Simulation summary

second intermediate in the aqueous cleavage of the Si-O bond of SiH-O at a corner of the cage Si4O6, whose other corners bear H (a cluster model of hydrogen silsesquioxane) by water, 3 further explicit waters, in pure water, associative path; at this point: adduct | B3LYP-D4/C-PCM | r(Si–O_leaving): 1.920 angstrom
methylated amorphous SiO2 (a model of SiOCH), with 2.8 Si-CH3 and 1.4 OH per nm², carrying the product of O-H* + Ru(dmbd)(CO)3 → O-Ru(CO)3(dmbd·H)*, reaction Ru(CO)3(dmbd·H)* + H2 → RuH(CO)3* + dmbd·H2, 1.45 nm² cell | HSE06-D3(BJ)//r2SCAN+rVV10 (remark: not checked against measurements; a higher saddle may lie on the way; one patch of a glass that a learned potential made; the slab may have a lower form) | activation energy from the adsorbed state: 0.91 eV | apparent activation energy relative to the separated reactants: 0.82 eV
amorphous phase of In-Ga-Zn-O with 5:1:3 cation stoichiometry, In atom (bonded to 5 O at 2.10 to 2.17 Å), defect-free, quenched sample 4 | r2SCAN (remark: such values missed their lab check, which had only other elements; a learned potential made the glass) | ¹¹⁵In quadrupolar coupling constant C_Q: 232 MHz | η (EFG): 0.26
a free-standing (-101) film of 8 cation layers cut from monoclinic (P21/c) Hf0.5Zr0.5O2, Hf and Zr in alternate planes, at -3% biaxial strain, bare | r2SCAN+rVV10 (remark: the same calculation in HSE06 missed its lab check; the k-mesh can miss a band edge) | IE from the bulk valence band edge (two-face mean): 6.87 eV
gaseous Si(OMe)3(StBu), name: (tert-butanethiolato)trimethoxysilane | ωB97M-V//ωB97X-D3(BJ) | S 3p contribution to the orbital from which the electron is removed in vertical ionisation: 86 % | C 2p contribution to the orbital from which the electron is removed in vertical ionisation: 5 % | hole-orbital RMS radius (vertical ionisation): 1.6 angstrom
borophosphosilicate glass (BPSG) with 3 B and 2 P atoms per 14 Si atoms (Si$_{28}$B$_{6}$P$_{4}$O$_{75}$ cell), reaction B-O + H2 → B-H + H-O of one molecule with one B-O bond, at one 1.37 Å bond picked for a low transition state, with the attacked B bonded to 3 O, and the leaving O to 1 B and 1 Si at an angle of 129° to the bond, in the product | r2SCAN+rVV10 (remark: the glass is a bond-switching model) | net Bader charge of the boron atom under attack: 2.27 e | net Bader charge on the departing O: -1.48 e | AIM charge on the attacking hydrogen atom from the reactant molecule: -0.65 e | atoms-in-molecules (AIM) net charge of the transferred hydrogen: 0.69 e
elementary step SiClCH2CHCH2* → CH2CHCH2* + SiCl* on NiSi(111) with mixed Ni/Si termination | optB88-vdW//rev-vdW-DF2 (remark: not checked against measurements; the surface itself rearranges) | reaction energy with each species adsorbed separately: -0.66 eV
polar orthorhombic (Pca21) ZrO2 with Lu on 6.25% of the cation sites and compensating vacancies on 1.56% of the O sites, (001) film at 0% biaxial strain, one quasi-random Zr30Lu2O63 cell, single domain, axis 1 the long one and 3 along the polarization as counted from fluorite | LDA (remark: not checked against measurements) | effective piezoelectric coefficient d$_{33}$,f of a clamped film along the film normal: -4.15 pm/V
Zr(NMe2)4 adsorbed on Mo(110), with half a layer of O in threefold hollows (2×1), coverage 0.89 per nm², intact | r2SCAN+rVV10 (remark: partly dissociated, with a bond stretched by over 18%) | total Bader charge summed over the adsorbate atoms, net of nuclear charge: 0.28 e | adsorption-induced work function change: -1.57 eV
reaction TaCl$_{5}$(OH$_{2}$)(g) → TaCl$_{5}$(g) + H$_{2}$O(g) | ωB97M-V//ωB97X-D3(BJ) (remark: not checked against measurements) | 0 K bond dissociation energy: 0.76 eV
Ge(100)-(2×1), with one OH and one H on each dimer, and every OH on the same side of the row, band of the Hf-Cl stretch of Cl bonded to Hf (the lower in wavenumber of 2 such; one mode per cell) at the reacting site after the step O-H* + HfCl4 → O-HfCl3* + HCl, 1.3 nm² cell | PBEsol (remark: not checked against measurements; the product may have lower forms; rough, from few k-points) | in-plane infrared intensity I$_{x}$ + I$_{y}$ per cell: 110 km/mol
electron-impact fragmentation of HfCl$_{3}$(NH$_{3}$) gas into the cation HfCl$_{2}$(NH$_{3}$)⁺ and the atomic anion Cl⁻ | B2GP-PLYP-D3(BJ)//ωB97X-D3(BJ) (remark: not checked against measurements) | thermodynamic threshold energy at 0 K: 7.60 eV
monoclinic ZrO2 (P21/c), Te on O's site, on the O site with 3 Zr neighbours at a mean 2.09 Å, net spin 1 μB at charge +3 and 0 μB at charge +2, in a metastable form at charge +3 | HISS (remark: it has rearranged away from the named sites; one charge is never the lowest (negative U); the host also self-traps holes; such values missed their lab check) | PL FWHM (0 K, hole capture, initial charge +2): 0.49 eV
hydrogenated amorphous silicon-carbon alloy (a-SiC:H) with 42 at.% H (model composition Si$_{40}$C$_{44}$H$_{60}$), reaction Si-C + NH3 → Si-NH2 + H-C of one molecule with one Si-C bond, at one 1.91 Å bond picked as typical, with the attacked Si bonded to 4 C, and the leaving C to 1 H and 3 Si at angles of 107°, 111° and 115° to the bond | r2SCAN on r2SCAN+rVV10 geometries (remark: barely checked against measurements; the glass is a bond-switching model; probably about 0.2 eV too low, to judge by coupled cluster on molecules) | transition state energy E$_{TS}$ (referenced to the free gas and pristine glass): 4.13 eV | E$_{act}$ with respect to the molecule's most favorable state next to the bond: 1.97 eV
W (wolfram) (Im$\bar{3}$m), substrate-free layer, 3.01 nm thick, parallel to the (100) plane, 19 atomic layers, 300 K, current along [011] | RPBE on rescaled r2SCAN geometries (remark: not checked against measurements) | Sharvin conductance per width G$_{Sh}$/W at a Fermi-level offset of -0.2 eV: 24.0 G₀/nm | Sharvin conductance per width G$_{Sh}$/W at a Fermi-level offset of -0.1 eV: 25.1 G₀/nm | Sharvin conductance per width G$_{Sh}$/W at a Fermi-level offset of +0.1 eV: 25.8 G₀/nm | Sharvin conductance per width G$_{Sh}$/W at a Fermi-level offset of +0.2 eV: 25.6 G₀/nm
isolated slab with 7 metal-atom layers built from bulk P21/c HfO$_{2}$ in the (100) orientation, bare | one-shot HSE06 on r2SCAN+rVV10 orbitals and geometries (remark: not checked against measurements) | surface energy γ (mean of both faces): 2.04 J/m² | E − E(bulk monoclinic P21/c): 495.7 meV per cation
amorphous phase of In-Ga-Zn-O with 4:2:3 cation stoichiometry, O atom (bonded to 1 In and 2 Zn; to 1 In, 1 Ga and 2 Zn without the defect; 3.91 Å from the defect) at interstitial H (charge -1; as H on metal; nearest metals Zn at 1.7 Å, In at 2.0 Å, Zn at 2.4 Å, Ga at 3.2 Å and In at 3.2 Å) | r2SCAN (remark: such values missed their lab check; a learned potential made the glass; usually not the lowest form at this charge) | NQCC C_Q for ¹⁷O: 4.47 MHz | η (EFG): 0.30
the gas-phase dissociation ZnMe(O2CH) → ZnMe + O2CH | B2GP-PLYP-D3(BJ)//ωB97X-D3(BJ) (remark: not checked against measurements) | 0 K bond dissociation energy: 4.75 eV
LuSi (lutetium monosilicide) (Cmcm), 0.2 at.% excess Lu | r2SCAN + transition-state theory with r2SCAN vibrations (remark: this method missed its lab check on diffusion in compounds; a lower path may exist) | diffusion activation energy Q of Si along [100] for net transport, not tracer diffusion, at 300 °C: 3.54 eV | log10 of the mass-transport (non-tracer) diffusion coefficient of Si along the a axis in cm²/s at 100 °C: -50.0 | log10 of the mass-transport (non-tracer) diffusion coefficient of Si along the a axis in cm²/s at 300 °C: -33.3 | log10 of the mass-transport (non-tracer) diffusion coefficient of Si along the a axis in cm²/s at 400 °C: -28.7 | pre-exponential factor of the net-transport (not tracer) diffusion coefficient of Si along a: 0.006 cm²/s | activation volume for net-transport (non-tracer) diffusion of Si along the a axis: 0.98 atomic volumes
gas-phase dissociative electron attachment e⁻ + tBuCOOH → (CH3)2CC(O)OH + CH3⁻, parent molecule: pivalic acid | PBE0-D3(BJ)//ωB97X-D3(BJ) (remark: not checked against measurements) | thermodynamic threshold energy at 0 K: 3.19 eV
Si(100)-(2×1), with one NH2 and one H on each dimer, and every NH2 on the same side of the row, gain peak (mostly the antisymmetric N-H stretch of NH2 bonded to Si) in the infrared difference spectrum (after less before, reacting groups only, field normal to the surface, 20 cm-1 line width) of the step N-H* + MoO2Cl2 → N-MoO2Cl* + HCl, 1.2 nm² cell | r2SCAN+rVV10 (remark: the product may have lower forms) | harmonic vibrational wavenumber ν̃: 3543 1/cm
PH$_{2}$* → PH* + H* on Ir(111) | r2SCAN+rVV10//rev-vdW-DF2 (remark: not checked against measurements) | reaction energy with each species adsorbed separately: -0.75 eV
a-InZnO (In:Zn = 1:1), O atom (bonded to 2 In and 2 Zn; 3.46 Å from the defect) at interstitial H (charge +1; as a hydroxyl; nearest metals Zn at 2.5 Å, Zn at 2.5 Å, In at 2.8 Å, In at 2.9 Å and In at 3.1 Å) | HSE06 on r2SCAN geometries (remark: such values missed their lab check; a learned potential made the glass) | NQCC C_Q for ¹⁷O: 2.40 MHz
gas-phase ion-pair formation e⁻ + Ga(NEt2)2 → Ga(NEt2)⁺ + NEt2⁻ + e⁻ | r2SCAN-D4//ωB97X-D3(BJ) (remark: not checked against measurements) | thermodynamic threshold energy at 0 K: 7.57 eV